Simulation summary

α-cristobalite SiO$_{2}$(101) surface with 4.9 single silanol groups per nm², band of the C-C stretch of CH3 bonded to C (mixed with the rock of CH3 bonded to C; bend of CH bonded to two C and Ru; one mode per cell) at the reacting site after the step O-H* + Ru(EtCp)(dmpd) → O-Ru(EtCp)* + Hdmpd (dmpd = 2,4-dimethylpentadienyl), cell area 1.6 nm² by r²SCAN+rVV10 (remark: the product may have lower forms) => share of the assigned vibration in the band 42 %